TiMo2 (I4/mmm), (110) surface, 6.6 Å film
functional: r2SCAN+SOC
DOS within ~0.2 eV of E_F: 1.114 states/eV per atom

hexagonal Ir3 Rh1 (P6_3/mmc, No. 194), (0001) facet, 6.6 Å thin film
functional: WC
DOS within ~0.2 eV of E_F: 1.735 states/eV per atom

hexagonal Ir1 Rh1 Ta1 (P6_3/mmc, No. 194), (10-10) facet, 7.6 Å thin film
functional: r²SCAN
DOS within ~0.2 eV of E_F: 0.662 states/eV per atom

orthorhombic In1 Ni5 (Cmmm, No. 65)
functional: AM05
DOS within ~0.2 eV of E_F: 1.523 states/eV per atom
spin polarization near E_F: -36.56 %
maximum atom-resolved spin moment: 0.213 Bohr magnetons

tetragonal Ag1 Pd1 Zr1 (I4mm, No. 107)
functional: mBEEF
DOS within ~0.2 eV of E_F: 0.404 states/eV per atom
Fermi-surface average of v_F: 5.078 10⁵ m/s

orthorhombic Nb1 Ru6 Ti5 (Immm, No. 71), (001) facet, 13.0 Å thin film
functional: GGA-PBEsol
DOS within ~0.2 eV of E_F: 0.648 states/eV per atom

Pt4 Ti1, (001) slab, film thickness ~14 Å, plane indexed on the ordered lattice, Ni replacing the outermost Pt atoms
functional: r²SCAN
DOS within ~0.2 eV of E_F: 0.858 states/eV per atom

monoclinic Hg1 In4 Te3 (P2/c, No. 13), (010) facet, 8.7 Å thin film
functional: HISS
DOS within ~0.2 eV of E_F: 0.259 states/eV per atom

rhombohedral Ge1 Sc2 Se1 (R-3m, No. 166), (10-10) facet, 4.4 Å thin film
functional: r²SCAN
DOS within ~0.2 eV of E_F: 0.472 states/eV per atom

tetragonal Ga1 Nb1 Zr1 (P4/nmm, No. 129), (100) facet, 7.6 Å thin film
functional: optB88-vdW
DOS within ~0.2 eV of E_F: 0.965 states/eV per atom

rhombohedral Au1 Ni2 Sb2 Sn2 (R-3m, No. 166), (10-11) facet, 3.7 Å thin film
functional: GGA-PBEsol
DOS within ~0.2 eV of E_F: 0.550 states/eV per atom

trigonal Ga2 Ge1 Rh2 (P-3m1, No. 164), (10-10) facet, 10.7 Å thin film
functional: r²SCAN
DOS within ~0.2 eV of E_F: 0.495 states/eV per atom

tetragonal Fe5 Pd1 Pt4 (P4/mmm, No. 123), (110) facet, 7.6 Å thin film
functional: r²SCAN
DOS within ~0.2 eV of E_F: 0.748 states/eV per atom
spin polarization near E_F: -66.06 %
maximum atom-resolved spin moment: 3.484 Bohr magnetons

TaRu3Ge2, (101) film, about 11 Å thick (on the ordered crystal's own axes), with Pt for the outermost Ru
functional: optB88-vdW
DOS within ~0.2 eV of E_F: 0.501 states/eV per atom

tetragonal Ag2 Sc1 Zn1 (P4mm, No. 99), (110) facet, 4.7 Å thin film
functional: HSE
DOS within ~0.2 eV of E_F: 0.697 states/eV per atom

ScAuIn (P-6m2)
functional: HISS
DOS within ~0.2 eV of E_F: 0.498 states/eV per atom
Fermi-surface average of v_F: 5.844 10⁵ m/s